Calculated properties

crystal & system & method & ⁶⁹Ga quadrupolar coupling constant C$_Q$ [MHz] & Voronoi spin population of the atom [electrons] \\
\hline
wurtzite gallium mononitride & ($\mathrm{Be_{Ga}}$–$\mathrm{F_{i}}$) defect complex, charge -1, spin 1/2, about Cs symmetry, nucleus: Ga with 4 N at 1.96 to 1.97 Å, 2.46 Å from the atom with the most spin & PBEsol on HSE06 geometries & 4.37 & 0.007 \\